Computed values

An O atom (bonded to 2 In and 1 Ga; 2.19 Å from the defect) at an O vacancy (charge 0; the missing O was bonded to 1 In and 2 Ga; nearest metals Ga at 1.7 Å, In at 2.0 Å, Ga at 2.1 Å, Ga at 3.0 Å and Zn at 3.3 Å) in amorphous phase of InGaZnO<sub>4</sub> (270 K/ps quench) was studied in r2SCAN (remark: such values missed their lab check; a learned potential made the glass), where its ¹⁷O NMR quadrupolar coupling parameter C_Q equals 4.05 MHz and its asymmetry parameter of the nuclear quadrupole interaction equals 0.67.
Within RPBE on r²SCAN+rVV10 geometries, Mo/1T-PtSe<sub>2</sub> monolayer with one upper-face Se monovacancy (one Mo atom, no substrate) (remark: not checked against measurements; from below, a trap on the path costs more to leave; assumes that the spin changes freely) is found to have a top-to-bottom penetration barrier (E<sub>b</sub>) from the as-landed adsorbed state of 2.24 eV and an E<sub>b</sub>(bottom→top) through the sheet, referenced to the landing site of 0.14 eV.
A Li interstitial in zincblende GaAs (space group F-43m, #216) was studied in DD-RSH-CAM + a hydrogenic model with r²SCAN's band mass (remark: a lower state may be missing; spin-orbit coupling matters here, and is left out; this method missed its lab check), where its donor level (+1/0) above E<sub>v</sub> equals 1.57 eV and its donor level (+1/0) below E<sub>c</sub> equals 0.00 eV.
an Ag(100) substrate with a pseudomorphic Pt coating was studied in rev-vdW-DF2 (remark: the same calculation in r2SCAN+rVV10 missed its lab check on wetting; the program warned about an electronic state), where its E<sub>b</sub> per atom at 1 ML vs. free atoms (positive = bound) equals 5.26 eV.
A N interstitial in 4H-SiC (space group P6<sub>3</sub>mc, #186) (4H polytype, charge 0, Cs symmetry, local vibrational mode: the highest of 4, mainly a stretch of C-N) was studied in HSE06 at r²SCAN's lattice, where its harmonic vibrational wavenumber equals 1366 cm-1.
Within scalar-relativistic MP2, an isolated neutral Be–Os atom pair (lowest electronic state found, head-on collision, vs. center-of-mass energy) (remark: not checked against measurements; lacks spin-orbit coupling, which matters here) is found to have an apsis of the collision at 1 eV of 1.511 Å, an apsis of the collision at 3 eV of 1.422 Å, an apsis of the collision at 10 eV of 1.253 Å, an apsis of the collision at 30 eV of 1.029 Å and an apsis of the collision at 100 eV of 0.787 Å.
Within r²SCAN-D4//ωB97X-D3(BJ), the gas-phase dissociative ionization e⁻ + GeHMeCl2 → GeHCl2⁺ + CH3 + 2 e⁻ (remark: not checked against measurements) is found to have a thermochemical threshold E<sub>th</sub>(0 K) of 11.38 eV.
Within r²SCAN+rVV10, the reaction C4H10O3P* + H2O → BuPO3H2 + OH* at a full inhibitor layer of butylphosphonic acid (bound by BuPO3H2 → PC4H10O3* + ½ H2; 5.7 per nm²) on bare Ru(0001) (1.57 nm² cell) is found to have a d<sub>TS</sub>(H–O) of the bond formed in the reaction of 1.07 Å, an O–H separation at the saddle point for the bond that breaks of 1.47 Å, a shorter of the two scissile oxygen–ruthenium bond distances at the transition state of 2.31 Å, an oxygen–ruthenium distance in the transition state for the longer of the two such bonds broken in the reaction of 2.37 Å, a lower limit on the imaginary-mode wavenumber at the TS of 419 cm-1 and a ΔE<sub>ZPE</sub> of the transition state with respect to the isolated reactants of 0.05 eV.
dissociative electron ionisation of an isolated SiH(NCO) molecule giving neutral Si(NCO), H⁺ and 2 outgoing electrons was studied in r²SCAN-D4//ωB97X-D3(BJ) (remark: not checked against measurements), where its thermochemical threshold E<sub>th</sub>(0 K) equals 16.56 eV.
The reaction La-O + HF → La-F + H-O of one molecule with one La-O bond in LaAlO<sub>3</sub> glass (at one 2.5 Å bond picked as typical, with the attacked La bonded to 8 O, and the leaving O to 1 Al and 3 La at angles of 92°, 98° and 104° to the bond, before the molecule comes) was studied in r²SCAN+rVV10 (remark: a learned potential made the glass), where its Bader charge on the attacked La atom equals 2.16 e and its QTAIM charge of the leaving O atom equals -1.51 e.
Within ωB97M-V//ωB97X-D3(BJ), the gas-phase dissociative electron attachment e⁻ + CoCl2(OMe2) → CoCl2⁻ + Me2O (remark: not checked against measurements) is found to have a thermochemical threshold E<sub>th</sub>(0 K) of -1.66 eV.
interstitial O in amorphous In2O3 (at a site where it rests at charge 0 as a peroxide ion, with O bonded to In at 2.22 Å, In at 2.28 Å, In at 2.34 Å, and O bonded to In at 2.15 Å, In at 2.51 Å, Fermi level at the conduction band minimum, against ½O2) was studied in HISS (remark: a learned potential made the glass; not checked against measurements, and a related check on crystals missed; a single hole may be bound too weakly; one site in one model), where its formation energy in charge state -1 equals -0.43 eV.